Calculated properties

Crystal  Symmetry  System  Theory  Result  experiment
tetragonal GaAlN2  P-4m2, tetragonal  (100) surface, d_slab = 11.0 Å  GGA-PBEsol  valence band maximum below the vacuum level 5.69 eV  -
monoclinic Sn3Ge8C  Pm, monoclinic  V_Sn[0] center (next to 2 Ge and 2 Sn), calculated in a cell of 24 atoms  r²SCAN  density of states within about 0.4 eV of the Fermi energy 0.220 states/eV per atom  -
Rh2SiGe  Pmc21  (010) surface, 19.3 Å film  r²SCAN  work function 4.54 eV  -
GaAs  -  (110) surface, d_slab = 4.0 Å  AM05  E_vac − E_CBM 3.41 eV  electron affinity = 4.07 eV (single crystal, (110) face, photoelectric threshold minus gap)